Simulation summary

ordered Hf0.5Zr0.5Cu3(11-20) (R-3, #148), 11.1 Å thick film / HSE06 / density of electronic states g(E) within roughly 0.2 eV on either side of the Fermi level 0.338 states/eV per atom
GaInTe3 (P21/c, #14) / PBEsol / V/N 33 Å³/atom
Al3AsP2 (P21, #4), Si dopant on a P site (site 2 of 2), sublattice concentration 1/16 / LDA / calculated widest DOS gap near the Fermi level EF 1.523 eV / calculated energy separation between the highest filled and lowest empty states 0.000 eV
GeSi3 (Pmmn), (100) surface, 5.8 Å film, hydrogen-capped / r2SCAN / ionization potential 4.9 eV
Hf3Zr3NbN8 (R-3m) / SOGGA / density of electronic states g(E) within roughly 0.4 eV on either side of the Fermi level 0.309 states/eV per atom
IN3Rb2 (P4/mbm, #127), Ge dopant on a N site (5-fold site), sublattice concentration 1/12 / HSE06 / calculated widest DOS gap near the Fermi level EF 1.403 eV / calculated energy separation between the highest filled and lowest empty states 0.966 eV / total spin moment ms of the cell 1 μB / largest on-site spin moment 0.111 μB
SeTe2Y3(110) (I4/mmm, #139), 5.9 Å thick film / PBEsol / density of electronic states g(E) within roughly 0.2 eV on either side of the Fermi level 0.453 states/eV per atom
AsCoV(001) (Pnma, #62), 13.7 Å thick film / PBEsol+DMFT / largest persistent d-electron local moment in the paramagnet 1.348 μB / maximum equal-time d-shell moment 2.317 μB / quasiparticle mass renormalization 1.877
Ga2LaNiRu (P4/nmm, #129), neutral antisite Ru on the Ga sublattice (5-fold site), simulation box of 30 atoms / r2SCAN / mean radial displacement of the defect's first coordination shell (positive outward) -0.088 Å / maximum atomic displacement in the host lattice 0.169 Å
stannite Cu2SiTe4Zn (I-42m, #121), B dopant on a Zn site, sublattice concentration 1/4 / HSE06 / calculated energy separation between the highest filled and lowest empty states 0.000 eV
ClCsF2 (Pnnm, #58) / r2SCAN (remark: doubtful: it relaxed to a cell whose proportions differ from the given one's by over 8%) / V/N 26 Å³/atom
AlGa3La2Pd4 (C222, #21), Cu dopant on a Pd site (site 1 of 3), sublattice concentration 1/12 / PBEsol / substitutional energy 1.0 eV
CdCu2Se3SiTe(010) (Cm, #8), 12.3 Å thick film / HSE06 / average nearest-neighbor distance ⟨dNN⟩ 2.379 Å / height difference between the highest and lowest nuclei in the film 12.24 Å / shortest interatomic distance d_min 2.213 Å
S2Se4Sn2Ti (C2/m, #12), 2D slab, 2 monolayers / r²SCAN+SOC / calculated VBM–CBM gap 0.2 eV
Ba4MgAg2 (P63/mmc) / r²SCAN+SOC / density of electronic states g(E) within roughly 0.4 eV on either side of the Fermi level 0.913 states/eV per atom
AsGa2In4Sb5 (P3m1, #156) / PBEsol+D3(BJ) / calculated energy separation between the highest filled and lowest empty states 0.000 eV